HfO2(-111) (monoclinic, fluorinated, 18.3 F/nm²), one impact of a neutral 5 eV F atom, incident along the normal, on a line that passes 1.14 Å from F 1.0 Å above the top and 1.30 Å from Hf 0.5 Å below the top, slab at 0 K / r²SCAN molecular dynamics (remark: one trajectory, not a mean) / greatest depth of the F (below the host's highest atom, negative above it) -0.58 Å / closest approach of the projectile to any F atom 1.58 Å / closest approach of the projectile to any Hf atom 1.82 Å / closest approach of the projectile to any O atom 1.73 Å